MgZnO2(Pmc21):Hf_Zn 12.5%, 2.6×10²¹ cm⁻³, ordered alloy, periodic array of neutral dopants, at the undoped r2SCAN lattice, no spin-orbit coupling
functional: HSE06 on r²SCAN geometries
remark: not checked against measurements; the host is distorted throughout the cell
mean energy Ed − Ev of the Hf-derived d level within the conduction band: 7.75 eV
lower edge of the Hf d level in the conduction band relative to the VBM: 7.05 eV
energy above the valence band edge of the top of the Hf d level in the conduction band: 8.77 eV
occupied fraction of the conduction-band hafnium d level: 0.0 %
weight on the Hf site of the Hf d level in the CB: 52 %